Calculated properties

PBE+D3(BJ) gives rhombohedral indium monoselenide ([0001] axis strained uniaxially by +2%) a strain energy of 1.013 meV atom⁻¹ and a tension-positive uniaxial stress of 0.533 GPa.